DFT results

According to ωB97M-V/SMD//B3LYP-D4, the fourth transition state for breaking the Si-O bond of SiF3-OSi(OH)3 by F⁻ in water, with SiF3-OSi(OH)3 as a cluster model of SiO2 (4 further explicit waters, etchant at 1 mol/L, associative path; at this point: H transfer) has a Si-O Wiberg bond order (bond to the leaving group) of 0.41, an intrinsic atomic orbital charge on the central Si of 1.96 e and an intrinsic atomic orbital charge on the leaving O of -0.93 e.
According to ωB97M-V/SMD//B3LYP-D4, third intermediate, HF(aq) cleavage of Si-O in SiF3-OSi(OH)3 (cluster model of SiO2) (6 further explicit waters, etchant at 1 mol/L, associative path; at this point: adduct) has a Si-O Wiberg bond order (bond to the leaving group) of 0.39, an intrinsic atomic orbital charge on the central Si of 1.99 e and an intrinsic atomic orbital charge on the leaving O of -0.86 e.
According to ωB97M-V/SMD//B3LYP-D4, the intermediate in the aqueous cleavage of the Si-O bond of Si(OH)2-O in the ring Si(OH)2O(SiH2O) (a cluster model of strained SiO2) by two HF (3 further explicit waters, etchant at 1 mol/L, its parts already together, associative path; at this point: adduct) has a Si-O Wiberg bond order (bond to the leaving group) of 0.43, an intrinsic atomic orbital charge on the central Si of 1.94 e, an intrinsic atomic orbital charge on the leaving O of -0.99 e and a Si-F Wiberg bond order (new bond) of 0.54.
According to ωB97M-V/SMD//B3LYP-D4, the first intermediate in the aqueous cleavage of the Si-O bond of SiF3-OZr(OH)3 (a cluster model of a silicate of Zr) by F⁻ (3 further explicit waters, etchant at 1 mol/L, associative path; at this point: adduct) has a Si-O Wiberg bond order (bond to the leaving group) of 0.79, an intrinsic atomic orbital charge on the central Si of 2.01 e and an intrinsic atomic orbital charge on the leaving O of -0.98 e.
At the ωB97M-V/SMD//B3LYP-D4 level, the fourth transition state in the aqueous cleavage of the Si-O bond of Si(OSiH3)F2-OSiH3 (a cluster model of SiO2) by water (4 further explicit waters, in pure water, associative path; at this point: Si-O breaks) shows a Si-O Wiberg bond order (bond to the leaving group) of 0.20, an intrinsic atomic orbital charge on the central Si of 2.00 e and an intrinsic atomic orbital charge on the leaving O of -0.88 e.
According to ωB97M-V/SMD//B3LYP-D4, the first TS on the Si–O cleavage pathway for F⁻ attack on the SiO2 model cluster SiF3-OSi(OH)3 in aqueous solution (6 further explicit waters, etchant at 1 mol/L, associative path; at this point: Si-F forms) has a Si-O Wiberg bond order (bond to the leaving group) of 0.78, an intrinsic atomic orbital charge on the central Si of 2.10 e, an intrinsic atomic orbital charge on the leaving O of -1.02 e and a Si-F Wiberg bond order (forming bond) of 0.15.
At the ωB97M-V/SMD//B3LYP-D4 level, the third transition state in the aqueous cleavage of the Si-O bond of SiF3-OGa(OH)2(H2O) (a cluster model of a silicate of Ga) by F⁻ (3 further explicit waters, etchant at 1 mol/L, associative path; at this point: Si-O forms) shows a Si-O Wiberg bond order (bond to the leaving group) of 0.58, an intrinsic atomic orbital charge on the central Si of 2.05 e, an intrinsic atomic orbital charge on the leaving O of -0.84 e and a Si-O Wiberg bond order (forming bond) of 0.06.
According to ωB97M-V/SMD//B3LYP-D4, the second transition state in the aqueous cleavage of the Si-O bond of Si(NH2)3-OSiH3 (a cluster model of silicon oxynitride) by two HF (3 further explicit waters, etchant at 1 mol/L, its parts already together, associative path; at this point: H transfer) has a Si-O Wiberg bond order (bond to the leaving group) of 0.69, an intrinsic atomic orbital charge on the central Si of 1.84 e and an intrinsic atomic orbital charge on the leaving O of -1.02 e.
According to ωB97M-V/SMD//B3LYP-D4, the second intermediate in the aqueous cleavage of the Si-O bond of Si(OSiH3)F2-OSiH3 (a cluster model of SiO2) by water (2 further explicit waters, in pure water, associative path; at this point: adduct) has a Si-O Wiberg bond order (bond to the leaving group) of 0.69, an intrinsic atomic orbital charge on the central Si of 1.95 e and an intrinsic atomic orbital charge on the leaving O of -1.02 e.
According to ωB97M-V/SMD//B3LYP-D4, the fourth intermediate in the aqueous cleavage of the Si-O bond of Si(NH2)3-OSiH3 (a cluster model of silicon oxynitride) by HF with H3PO4 (3 further explicit waters, etchant at 1 mol/L, its parts already together, associative path; at this point: adduct) has a Si-O Wiberg bond order (bond to the leaving group) of 0.60, an intrinsic atomic orbital charge on the central Si of 1.81 e, an intrinsic atomic orbital charge on the leaving O of -1.03 e and a Si-F Wiberg bond order (new bond) of 0.49.
According to ωB97M-V/SMD//B3LYP-D4, the first transition state in the aqueous cleavage of the Si-O bond of Si(OH)3-OTi(OH)3 (a cluster model of a silicate of Ti) by OH⁻ (3 further explicit waters, etchant at 1 mol/L, associative path; at this point: Si-O forms and H transfer) has a Si-O Wiberg bond order (bond to the leaving group) of 0.69, an intrinsic atomic orbital charge on the central Si of 1.87 e, an intrinsic atomic orbital charge on the leaving O of -0.89 e and a Si-O Wiberg bond order (forming bond) of 0.40.
At the ωB97M-V/SMD//B3LYP-D4 level, the sixth transition state in the aqueous cleavage of the Si-O bond of SiF3-OAl(OH)3⁻ (a cluster model of a silicate of Al) by OH⁻ (3 further explicit waters, etchant at 1 mol/L, associative path; at this point: Si-O breaks) (remark: continuum solvation is poor at so high a charge) shows a Si-O Wiberg bond order (bond to the leaving group) of 0.12, an intrinsic atomic orbital charge on the central Si of 1.97 e and an intrinsic atomic orbital charge on the leaving O of -0.90 e.
At the ωB97M-V/SMD//B3LYP-D4 level, the 1st TS of Si-O scission in SiO2 wet etching (etchant H3PO4, water solvent, cluster model Si(OSiH3)(OH)2-OSiH3) (1 further explicit water, etchant at 1 mol/L, associative path; at this point: Si-O forms) shows a Si-O Wiberg bond order (bond to the leaving group) of 0.64, an intrinsic atomic orbital charge on the central Si of 1.90 e, an intrinsic atomic orbital charge on the leaving O of -1.03 e and a Si-O Wiberg bond order (forming bond) of 0.26.
At the ωB97M-V/SMD//B3LYP-D4 level, intermediate no. 3 in the hydrolytic cleavage of the Si-O linkage of SiF3-OSi(OH)3, a SiO2 cluster model, in water (6 further explicit waters, in pure water, associative path; at this point: adduct) shows a Si-O Wiberg bond order (bond to the leaving group) of 0.38, an intrinsic atomic orbital charge on the central Si of 2.02 e and an intrinsic atomic orbital charge on the leaving O of -0.87 e.
According to ωB97M-V/SMD//B3LYP-D4, the first intermediate in the aqueous cleavage of the Si-O bond of Si(OSiH3)2(CH3)-OSiH3 (a cluster model of a low-k organosilicate) by HF with H3O⁺ (3 further explicit waters, etchant at 1 mol/L, its parts already together, associative path; at this point: adduct) has a Si-O Wiberg bond order (bond to the leaving group) of 0.49, an intrinsic atomic orbital charge on the central Si of 1.78 e, an intrinsic atomic orbital charge on the leaving O of -0.97 e and a Si-F Wiberg bond order (new bond) of 0.36.
At the ωB97M-V/SMD//B3LYP-D4 level, the third transition state in the aqueous cleavage of the Si-O bond of SiF-O at a corner of the prism Si6O9, on the edge between its two triangles, whose other corners bear H (a cluster model of SiO2) by acid hydrolysis with H3O⁺ (3 further explicit waters, etchant at 1 mol/L, associative path; at this point: H transfer) shows a Si-O Wiberg bond order (bond to the leaving group) of 0.48, an intrinsic atomic orbital charge on the central Si of 1.88 e and an intrinsic atomic orbital charge on the leaving O of -0.91 e.
At the ωB97M-V/SMD//B3LYP-D4 level, the second intermediate in the aqueous cleavage of the Si-O bond of SiF3-OZr(OH)3 (a cluster model of a silicate of Zr) by H3PO4 (3 further explicit waters, etchant at 1 mol/L, associative path; at this point: adduct) shows a Si-O Wiberg bond order (bond to the leaving group) of 0.49, an intrinsic atomic orbital charge on the central Si of 2.03 e and an intrinsic atomic orbital charge on the leaving O of -0.81 e.
According to ωB97M-V/SMD//B3LYP-D4, the second transition state in the aqueous cleavage of the Si-O bond of Si(OH)3-OTi(OH)3 (a cluster model of a silicate of Ti) by HF2⁻ (3 further explicit waters, etchant at 1 mol/L, associative path; at this point: Si-O breaks) has a Si-O Wiberg bond order (bond to the leaving group) of 0.24.
At the ωB97M-V/SMD//B3LYP-D4 level, TS2 for NH3-assisted Si–O hydrolysis of Si(OSiH3)3-OSiH3 (SiO2 cluster model) in water (3 further explicit waters, etchant at 1 mol/L, associative path; at this point: Si-O breaks) shows a Si-O Wiberg bond order (bond to the leaving group) of 0.19, an intrinsic atomic orbital charge on the central Si of 1.88 e and an intrinsic atomic orbital charge on the leaving O of -1.02 e.
According to ωB97M-V/SMD//B3LYP-D4, the intermediate in NH3-assisted hydrolysis of the Si-O bond of Si(OSiH3)(OH)F-OSiH3, a SiO2 cluster model, in aqueous solution (3 further explicit waters, etchant at 1 mol/L, associative path; at this point: adduct) has a Si-O Wiberg bond order (bond to the leaving group) of 0.52, an intrinsic atomic orbital charge on the central Si of 1.90 e and an intrinsic atomic orbital charge on the leaving O of -1.02 e.
According to ωB97M-V/SMD//B3LYP-D4, the second transition state (TS2) on the pathway in which OH⁻ attacks Si(OSiH3)(OH)2-OSiH3 (a cluster representing SiO2) in water and breaks its Si–O bond (2 further explicit waters, etchant at 1 mol/L, associative path; at this point: Si-O breaks) has a Si-O Wiberg bond order (bond to the leaving group) of 0.23, an intrinsic atomic orbital charge on the central Si of 1.88 e and an intrinsic atomic orbital charge on the leaving O of -1.03 e.
According to ωB97M-V/SMD//B3LYP-D4, the fourth intermediate in the aqueous cleavage of the Si-O bond of SiF3-OAl(OH)2(H2O) (a cluster model of a silicate of Al) by H3PO4 (3 further explicit waters, etchant at 1 mol/L, associative path; at this point: adduct) has a Si-O Wiberg bond order (bond to the leaving group) of 0.46, an intrinsic atomic orbital charge on the central Si of 1.94 e and an intrinsic atomic orbital charge on the leaving O of -0.84 e.